compound; symmetry; system; functional; remark; result
ordered Sc0.75In0.25N; C2/m; (001)-plane biaxial strain: -1.5%; PBEsol; -; theoretical smallest direct gap 0.859 eV
H3LuO3; P6_3; (11-20)-plane biaxial strain: -3%; PET-MAD-S 1.6 (machine-learned potential); doubtful; "energy relative to the unstrained cell 6.994 meV/atom; mean in-plane stress, positive in tension -4.231 GPa"
ordered Ge0.2Si0.8; R3m; (10-10)-plane biaxial strain: +2%; PBEsol; -; "energy relative to the unstrained cell 9.522 meV/atom; mean in-plane stress, positive in tension 3.671 GPa"
F8MnSb2; P2_1/c; -; r2SCAN; -; magnetic moment 0.46 μB per atom